Compound & Space group & Case & Theory & Result \\
\hline
tetragonal NiBi2O6 (nickel bismuth oxide) & P42/mnm & (001) surface plane, 4.9 Å film & DFT-LDA & E_vac − E_F 5.29 eV \\
triclinic Bi6As2SbS11 & P1 & far pair & DFT (PBEsol) & shortest Sb···Sb pair distance d_min 5.296 angstrom \\